Simulation summary

SevenNet-0 (machine-learned potential) run on tetragonal La2FeAlO6 (I4/m) (remark: not the ground state; without LO-TO splitting) finished: highest-frequency Γ mode without LO–TO splitting = 684 1/cm
GGA-PBEsol run on K2SiGeH6 (Pm) finished: theoretical lowest direct band-gap energy E_dir = 2.235 eV
r2SCAN+SOC run on AuCu2SbS4 (I-42m), -1% uniaxial strain along [001] finished: D(E) averaged from about 0.2 eV below to about 0.2 eV above E_F = 0.087 states/eV per atom
r²SCAN run on tetragonal SrAl2Te4 (I422) finished: cell volume per atom = 34 A^3/atom
DFT-LDA run on CsRb2Au3As2 (R-3m) finished: formation energy from the elements = -0.5 eV/atom
r²SCAN run on rhombohedral KCa2InCl6 (R3) finished: cell volume per atom = 30 A^3/atom
GGA-PBEsol run on SrLaAg2As2 (P-3m1) (remark: without LO-TO splitting) finished: highest-frequency Γ mode without LO–TO splitting = 198 1/cm
GGA-PBEsol run on tetragonal TaNi2B2 (I4/mmm) (remark: without LO-TO splitting) finished: highest-frequency Γ mode without LO–TO splitting = 799 1/cm
r²SCAN run on orthorhombic Sr2Ag2AsPO8 (Amm2) finished: cell volume per atom = 15 A^3/atom
GGA-PBEsol run on orthorhombic Al4P3Sb (Amm2), +1% [100] uniaxial strain finished: length of lattice vector a = 4.022 Å, lattice constant b = 7.978 Å, c = 11.22 Å, crystallographic density D_x = 2.977 g/cm3, ⟨d_NN⟩ = 2.406 Å, shortest bond length from Sb to its first coordination sphere = 2.560 Å
HSE run on Mg3STe2 (P-3m1), +1% biaxial strain in the (10-10) plane finished: c = 9.973 Å, crystallographic density D_x = 4.259 g/cm3, ⟨d_NN⟩ = 2.809 Å, shortest bond length from Te to its first coordination sphere = 2.913 Å, maximum distance from Te to its first-shell neighbors = 2.933 Å, lattice strain perpendicular to the (10-10) planes = -0.639 %
GGA-PBEsol run on monoclinic La2AlNiO6 (C2/m) finished: formation energy from the elements = -2.8 eV/atom
HSE run on orthorhombic FeCo3Ni2Zn2N2 (Fmmm) finished: cell volume per atom = 11 A^3/atom
DFT-LDA run on Mo6AlGe (Pm-3) finished: cell volume per atom = 15 A^3/atom
HISS run on RbLiZnS2 (C2/c), +4.5% biaxial strain in the (100) plane, other dimensions held finished: theoretical lowest direct band-gap energy E_dir = 3.848 eV
GGA-PBEsol run on orthorhombic KTlSeS (Ima2), +2.25% [010] uniaxial strain (remark: doubtful) finished: static dielectric constant κ = 13
GGA-PBEsol run on Ti4Rh3Au5 (C2/m) finished: formation energy from the elements = -0.5 eV/atom
HSE run on tetragonal Ti2TaNbGe2 (P-4m2) finished: cell volume per atom = 17 A^3/atom
AM05 run on orthorhombic BaRu2P2 (Fmmm) finished: D(E) averaged from about 0.4 eV below to about 0.4 eV above E_F = 0.349 states/eV per atom
GGA-PBEsol run on LaAgO3 (Ama2) (remark: doubtful) finished: conduction-band effective mass = 2.56 mₑ
r²SCAN run on InGa2PSb2 (Cm) finished: softest optical mode frequency at q = 0 (negative if unstable) = 48.98 1/cm, average lattice thermal conductivity at 300 K = 13.59 W/(m·K), directionally averaged lattice thermal conductivity at 300 K without isotope scattering = 13.76 W/(m·K)
GGA-PBEsol run on cubic TiCuCoAl (F-43m) finished: cell volume per atom = 13 A^3/atom
r²SCAN run on V5Au (Cmmm) (remark: without LO-TO splitting) finished: highest-frequency Γ mode without LO–TO splitting = 295 1/cm
GFN1-xTB (tight binding) run on InGa3AlP5 (Cm) finished: formation energy referenced to the Imm2 phases of Ga4AlP5 and In4AlP5 = -70.36 meV per atom